Calculations on PbSiGe$_2$ [Ima2] (ordered variant in Ima2) with DFT (r2SCAN) yield a computed E$_g$ of 0.00 eV. With PBE+D3(BJ), we obtain for ZrPtS$_2$Se$_2$ [P2/m] a ΔH$_f$ of -0.87 eV/atom. With rev-vdW-DF2, we obtain for Re$_2$WTiTe$_8$ [Pm] (remark: doubtful: it includes the strain energy of another functional's geometry) a ΔH$_f$ of -0.15 eV/atom. Calculations on SnGe$_2$Se$_3$ [P-3m1] with DFT (r2SCAN) yield an average volume per atom of 23.8 Å3/atom. Calculations on Ca2TiSnO6 [P4/mmm] with SCAN yield a computed E$_g$ of 2.22 eV. With DFT (r2SCAN), we obtain for Ti6CN5 [P2/m] (-1.5% uniaxial strain along [010]) a maximum distance from N to its first-shell neighbors of 2.158 Å and an average Poisson strain of 0.353 %. Calculations on Au$_2$WS$_4$ [P-42m] (+1.5% strain applied along the [110] axis) with PBE+D3(BJ) yield an average Poisson strain of -0.546 %. With DFT-PBE, we obtain for Ti$_3$Co$_3$Ge$_2$Si [P-62m] (ε$_{biax}$ = +1% in the (0001) plane) a (0001) out-of-plane strain of -1.253 %.